cubic Co$_{3}$Cu [#221]
functional: DFT-PBE
mean density of states in a window of roughly ±0.2 eV centred on E$_{F}$: 1.120 states/eV per atom
avg. Fermi velocity v$_{F}$: 2.930 10⁵ m/s
spin polarisation in the vicinity of the Fermi level: -73.32 %
maximum local spin moment: 1.709 μB

(11$\bar{2}$0)-oriented hexagonal Nb$_{3}$VN$_{4}$ surface [#187], 5.8 Å film
functional: DFT (r2SCAN)
mean density of states in a window of roughly ±0.2 eV centred on E$_{F}$: 0.579 states/eV per atom

(110)-oriented monoclinic TiTaSi$_{4}$ surface [#12], 6.8 Å film
functional: DFT (r2SCAN)
mean density of states in a window of roughly ±0.2 eV centred on E$_{F}$: 0.584 states/eV per atom

TaMo$_{4}$, thin film exposing the (0001) face, about 14 Å thick ({111} on the underlying cubic axes)
functional: DFT (r2SCAN)
mean density of states in a window of roughly ±0.2 eV centred on E$_{F}$: 0.657 states/eV per atom

(110)-oriented monoclinic Mo$_{6}$C$_{5}$ surface [#12], 4.4 Å film
functional: DFT (r2SCAN)
mean density of states in a window of roughly ±0.2 eV centred on E$_{F}$: 0.712 states/eV per atom

(0001)-oriented hcp Lu surface, 16.1 Å film
functional: DFT-PBE
mean density of states in a window of roughly ±0.2 eV centred on E$_{F}$: 2.150 states/eV per atom

orthorhombic Ge$_{3}$Si$_{2}$C [#44]
functional: PBE+D3
mean density of states in a window of roughly ±0.2 eV centred on E$_{F}$: 0.070 states/eV per atom

(0001)-oriented hexagonal MoRu$_{3}$ surface [#194], 12.9 Å film
functional: DFT (LDA)
mean density of states in a window of roughly ±0.2 eV centred on E$_{F}$: 0.939 states/eV per atom